First-principles data

rev-vdW-DF2 run on reaction Ru(EtCp)2* → Ru(cyclo[C(CHCH3)CHCHCHCH])(EtCp)* + H* on Ru(0001) precovered with 1.3 (EtCp) per nm², supercell area of 1.59 nm² (remark: this method missed its lab check on clean surfaces' barriers) finished: energy barrier for the surface reaction from the adsorbed initial state = 0.56 eV, transition-state energy relative to that on the clean surface, both referenced to the gas phase = 0.47 eV